First-principles data

Formula	Space group	Case	Theory	Remark	Result
HfZrO4	P21	Rh on Zr's site, an ordered alloy	HSE06	a charge may not be stable; the carriers may be the host's own	maximum stable charge state, q_max 3 e
2H-MoTe2	P63/mmc	interstitial Au	r2SCAN+rVV10 with HSE06 band edges	a lower state may be missing	maximum stable charge state, q_max 1 e; lowest stable charge state -1 e